When the reaction H* + H* → H2(g) (recombinative desorption) at two neighbouring top atoms (Ga-H and Ga-H) on H/Al0.25Ga0.75N(0001) (H-covered to 0.75 monolayer, 1.04 nm² periodic surface cell) is calculated with r²SCAN+rVV10 (remark: not checked against measurements; one random arrangement of the alloy), the overall reaction energy, products separated is 2.40 eV, the energy of reaction to the adsorbed products (desorption not included) is 2.14 eV and the energy required to desorb the gaseous product is 0.26 eV.
When C15 CaPd2 (space group Fd-3m) (r2SCAN structure) is calculated with DFT-PBEsol, the ballistic-limit conductance per cross-sectional area, current crossing the (001) plane is 0.544 ×10¹⁵ S/m², the ballistic-limit conductance per cross-sectional area, current crossing the (110) plane is 0.547 ×10¹⁵ S/m² and the ballistic-limit conductance per cross-sectional area, current crossing the (111) plane is 0.533 ×10¹⁵ S/m².
When F atom elimination from YFCl2 upon gas-phase electron capture to leave the YCl2⁻ anion is calculated with B2GP-PLYP-D3(BJ)//ωB97X-D3(BJ) (remark: not checked against measurements), the thermodynamic energy threshold E_thr at 0 K is 5.18 eV.
When atomic fluorine incorporated interstitially in tetragonal MoSi2 just below its Si-terminated (112) facet (most favorable subsurface site in the top 2.15 Å for the most weakly adsorbed atom at a coverage of 4.8 F atoms per nm² (4 per supercell), the rest left on the surface) is calculated with BEEF-vdW on rescaled rev-vdW-DF2 geometries (remark: the same calculation in rev-vdW-DF2 missed its lab check on pure metals; a host atom moved far off its site), the energy referenced to fluorine adsorbed on the surface is 3.81 eV.